Computed values

a-InGaZnO₄, In atom (neighbours O at 2.16, 2.18, 2.23 and 2.24 Å; H at 1.85 Å; nearest metal Ga at 3.16 Å; 1.85 Å from the defect) at interstitial H (charge -1; as H on metal; nearest metals In at 1.8 Å, In at 1.9 Å, Ga at 3.1 Å, Ga at 3.2 Å and Zn at 3.4 Å) | LAK on r2SCAN geometries (remark: such values missed their lab check, which had only other elements; a learned potential made the glass; usually not the lowest form at this charge; includes a lasting rearrangement of the glass) | quadrupole coupling C_Q of ¹¹⁵In: -158 MHz | field-gradient asymmetry η: 0.26